DFT results

Task: estimate the DFT-r2SCAN result for a CoMoB(001) slab [Pnma] (outermost layer Co, subsurface B).
Answer: outer atoms move out from slab middle (Co) -0.17 Å

Task: estimate the DFT-r2SCAN result for a NbGaCa2O6(111) slab [C2/m] (outermost layer half a plane of O, subsurface half a plane of O and O).
Answer: outer atoms move out from slab middle (O) -0.14 Å